compound & space group & theory & result \\
\hline
Hf$_{3}$Ga & Pm$\bar{3}$m & DFT (r2SCAN) & first-neighbor distance r(Hf–Ga) 3.04 Å; shortest Hf–Hf bond length 3.04 Å \\
Tl3Th2PuTe6 & C2/m & r2SCAN+rVV10 & 6s orbital population per Tl atom (occupied states) 1.9; E$_{F}$-referenced center of mass of the occupied Tl 6s partial DOS -6.16 eV; 6p orbital population per Tl atom (occupied states) 1.0; 6d orbital population per Th atom (occupied states) 2.6; 5f orbital population per Th atom (occupied states) 0.5; E$_{F}$-referenced center of mass of the occupied Th 5f partial DOS -2.54 eV \\
BaSrZn2O2Te2 & P3m1 & r2SCAN shifted to the HSE06 gap & refractive index n (λ → ∞) 2.33; high-frequency dielectric constant ε$_{∞}$ 5.42; n(589 nm) 2.48; long-wavelength birefringence 0.205; optical anisotropy Δn (589 nm) 0.285; Abbe number V$_{d}$ 11 \\
CuHgSeBr & Pmma & r2SCAN+rVV10 shifted to the HSE06 gap & refractive index n (λ → ∞) 2.54; high-frequency dielectric constant ε$_{∞}$ 6.46; n(589 nm) 2.94; long-wavelength birefringence 0.360; optical anisotropy Δn (589 nm) 0.711; energy at which direct absorption first reaches 1 per micrometre 2.02 eV \\